{"formula": "Zr0.68Al0.32Ox glass", "xc": "r²SCAN with HSE06's shift", "remark": "a learned potential made the glass", "calculated Eg (Tauc) [eV]": 5.26, "real part of the refractive index at 633 nm": 2.048}
{"formula": "amorphous W78Ti17N5", "xc": "r²SCAN", "remark": "a learned potential made the glass", "density (d) [g/cm^3]": 15.77, "mean coordination": 12.4, "avg. bond length [Å]": 2.852, "energy of formation ΔEf [eV per atom]": 0.245}
{"formula": "Zr0.57Ta0.31Al0.12Ox glass", "xc": "r²SCAN+rVV10", "remark": "a learned potential made the glass", "density (d) [g/cm^3]": 6.137, "Young's modulus [GPa]": 115, "⟨CN_cation⟩": 6.04, "avg. bond length [Å]": 2.061, "energy of formation ΔEf [eV per atom]": -3.39}
{"formula": "amorphous Sn50Al40Ge10 oxide", "xc": "r²SCAN", "remark": "a learned potential made the glass", "static k value": 12.3}
{"formula": "Sn0.55Zn0.25Si0.2Ox glass", "xc": "r²SCAN+rVV10", "remark": "a learned potential made the glass", "density (d) [g/cm^3]": 5.576, "Young's modulus [GPa]": 114, "⟨CN_cation⟩": 5.16, "avg. bond length [Å]": 1.984, "energy of formation ΔEf [eV per atom]": -1.96}
{"formula": "As–Sb–Se glass (9 at.% As, 19 at.% Sb and 72 at.% Se)", "xc": "r²SCAN+rVV10", "remark": "a learned potential made the glass", "density (d) [g/cm^3]": 4.789, "Young's modulus [GPa]": 17.2, "avg. bond length [Å]": 2.527, "energy of formation ΔEf [eV per atom]": -0.0594}
{"formula": "Y0.6Ta0.33Ti0.07Ox glass", "xc": "r²SCAN+rVV10", "remark": "a learned potential made the glass", "density (d) [g/cm^3]": 6.334, "Young's modulus [GPa]": 112, "⟨CN_cation⟩": 6.36, "avg. bond length [Å]": 2.193, "energy of formation ΔEf [eV per atom]": -3.56}
{"formula": "Si0.52La0.35Al0.13Ox glass", "xc": "r²SCAN+rVV10", "remark": "a learned potential made the glass", "density (d) [g/cm^3]": 4.113, "Young's modulus [GPa]": 79.1, "⟨CN_cation⟩": 5.20, "avg. bond length [Å]": 2.090, "energy of formation ΔEf [eV per atom]": -3.32}